First-principles data

At the HSEsol level, rosiaite-type calcium metaantimonate (ε$_{biax}$ = +2.4% in the (10$\bar{1}$0) plane, all other strains zero) shows a computed smallest direct gap of 4.477 eV.
At the DFT (PBEsol) level, Na3CaYSe4 (P-43m) shows an energy of formation of -1.23 eV/atom.